NaAgZnSnS₄ (I4̄)
functional: r2SCAN
volume: 23.7 Å³/atom